B4 ZnO, Zn-site Al complexed with Zn-site Cu, energetically preferred configuration in each charge state
functional: HSE06
remark: not checked against measurements
ΔE^f (q = 0, hydrostatic, ΔV/V0 = -1.5%): -28 meV
ΔE^f (q = 0, hydrostatic, ΔV/V0 = +1.5%): 21 meV
formation energy at -2% (001) biaxial strain relative to the unstrained crystal, q = 0: -65 meV
formation energy at +2% (001) biaxial strain relative to the unstrained crystal, q = 0: 22 meV
formation energy at -1% strain under [100] uniaxial stress relative to the unstrained crystal, charge state 0, energetically most favourable orientation: -13 meV
formation energy at +1% strain under [100] uniaxial stress relative to the unstrained crystal, charge state 0, energetically most favourable orientation: -6 meV

HfZrO4 (No. 7), Hf-site Mg complexed with Hf-site Ta, ordered alloy, ground-state structure in each charge state
functional: HSE06
remark: not checked against measurements
ΔEf (q = -1, EF = E_VBM) at a hydrostatic volume change ΔV/V0 = -1.5%: -42 meV
ΔEf (q = -1, EF = E_VBM) at a hydrostatic volume change ΔV/V0 = +1.5%: 30 meV
E_form(ε_biax = -2%) − E_form(ε_biax = 0), (001) plane, q = -1, EF = EV: -162 meV
E_form(ε_biax = +2%) − E_form(ε_biax = 0), (001) plane, q = -1, EF = EV: 35 meV
strain-induced shift in formation energy for charge state q = -1 with EF at the valence band maximum, uniaxial stress along [100], ε = -1%: -32 meV
strain-induced shift in formation energy for charge state q = -1 with EF at the valence band maximum, uniaxial stress along [100], ε = +1%: 18 meV

c-BAs, B-site Bi, energetically preferred configuration in each charge state
functional: HSE06
remark: not checked against measurements
ΔE^f (q = 0, hydrostatic, ΔV/V0 = -1.5%): 385 meV
ΔE^f (q = 0, hydrostatic, ΔV/V0 = +1.5%): -376 meV
change in defect formation energy at -2% biaxial strain in the (001) plane, most favorable orientation, charge state 0: 759 meV
change in defect formation energy at +2% biaxial strain in the (001) plane, most favorable orientation, charge state 0: -789 meV
formation energy at -1% strain under [110] uniaxial stress relative to the unstrained crystal, charge state 0, energetically most favourable orientation: 158 meV
formation energy at +1% strain under [110] uniaxial stress relative to the unstrained crystal, charge state 0, energetically most favourable orientation: -226 meV

CaF2 (Fm-3m), Y on Ca's site next to a vacancy of F, in its lowest form at each charge
functional: HSE06
remark: the supercell may bias an open shell's anisotropy; not checked against measurements
ΔEf (q = -1, EF = E_VBM) at a hydrostatic volume change ΔV/V0 = -1.5%: 73 meV
ΔEf (q = -1, EF = E_VBM) at a hydrostatic volume change ΔV/V0 = +1.5%: -76 meV
formation energy relative to the unstrained crystal at -2% biaxial strain in the (001) plane, most stable orientation, defect charge -1, Fermi energy at the valence band edge: 62 meV
formation energy relative to the unstrained crystal at +2% biaxial strain in the (001) plane, most stable orientation, defect charge -1, Fermi energy at the valence band edge: -277 meV
formation energy at -1% strain under [110] uniaxial stress relative to the unstrained crystal, charge state -1, energetically most favourable orientation, Fermi level at the valence band maximum: 6 meV
formation energy at +1% strain under [110] uniaxial stress relative to the unstrained crystal, charge state -1, energetically most favourable orientation, Fermi level at the valence band maximum: -37 meV

wurtzite GaN (No. 186), Ga-site Cd complexed with a Li interstitial, energetically preferred configuration in each charge state
functional: HSE06
remark: not checked against measurements
ΔE^f (q = 0, hydrostatic, ΔV/V0 = -1.5%): 236 meV
ΔE^f (q = 0, hydrostatic, ΔV/V0 = +1.5%): -230 meV
formation energy at -2% (001) biaxial strain relative to the unstrained crystal, q = 0: 453 meV
formation energy at +2% (001) biaxial strain relative to the unstrained crystal, q = 0: -450 meV
formation energy at -1% strain under [100] uniaxial stress relative to the unstrained crystal, charge state 0, energetically most favourable orientation: 70 meV
formation energy at +1% strain under [100] uniaxial stress relative to the unstrained crystal, charge state 0, energetically most favourable orientation: -81 meV

4H-SiC, C-site S complexed with Si-site Ti, energetically preferred configuration in each charge state
functional: HSE06
remark: not checked against measurements
ΔEf (q = +2, EF = E_VBM) at a hydrostatic volume change ΔV/V0 = -1.5%: 290 meV
ΔEf (q = +2, EF = E_VBM) at a hydrostatic volume change ΔV/V0 = +1.5%: -282 meV
E_form(ε_biax = -2%) − E_form(ε_biax = 0), (001) plane, q = +2, EF = EV: 1161 meV
E_form(ε_biax = +2%) − E_form(ε_biax = 0), (001) plane, q = +2, EF = EV: -762 meV
formation energy at -1% strain under [100] uniaxial stress relative to the unstrained crystal, charge state +2, energetically most favourable orientation, Fermi level at the valence band maximum: 325 meV
formation energy at +1% strain under [100] uniaxial stress relative to the unstrained crystal, charge state +2, energetically most favourable orientation, Fermi level at the valence band maximum: -123 meV

monoclinic HfO2 (P21/c), Sn on Hf's site next to Sr on Hf's site, in its lowest form at each charge
functional: HSE06
remark: not checked against measurements
ΔEf (q = -2, EF = E_VBM) at a hydrostatic volume change ΔV/V0 = -1.5%: 311 meV
ΔEf (q = -2, EF = E_VBM) at a hydrostatic volume change ΔV/V0 = +1.5%: -300 meV
E_form(ε_biax = -2%) − E_form(ε_biax = 0), (001) plane, q = -2, EF = EV: 600 meV
E_form(ε_biax = +2%) − E_form(ε_biax = 0), (001) plane, q = -2, EF = EV: -541 meV
strain-induced shift in formation energy for charge state q = -2 with EF at the valence band maximum, uniaxial stress along [100], ε = -1%: 166 meV
strain-induced shift in formation energy for charge state q = -2 with EF at the valence band maximum, uniaxial stress along [100], ε = +1%: -173 meV

zinc-blende GaAs (No. 216), Ag interstitial, energetically preferred configuration in each charge state
functional: HSE06
ΔEf (q = +1, EF = E_VBM) at a hydrostatic volume change ΔV/V0 = -1.5%: 122 meV
ΔEf (q = +1, EF = E_VBM) at a hydrostatic volume change ΔV/V0 = +1.5%: -116 meV
E_form(ε_biax = -2%) − E_form(ε_biax = 0), (001) plane, q = +1, EF = EV: 267 meV
E_form(ε_biax = +2%) − E_form(ε_biax = 0), (001) plane, q = +1, EF = EV: -42 meV
strain-induced shift in formation energy for charge state q = +1 with EF at the valence band maximum, uniaxial stress along [110], ε = -1%: 104 meV
strain-induced shift in formation energy for charge state q = +1 with EF at the valence band maximum, uniaxial stress along [110], ε = +1%: -11 meV